Computed values

r2SCAN meta-GGA predicts that Pd9Ti2Zr (P4/mmm) has an Im ε_inter at ħω = 0.5 eV of 16, an Im ε_inter at ħω = 0.75 eV of 15, an Im ε_inter at ħω = 1 eV of 21, an Im ε_inter at ħω = 1.25 eV of 27, an Im ε_inter at ħω = 1.5 eV of 43 and an Im ε_inter at ħω = 2 eV of 50.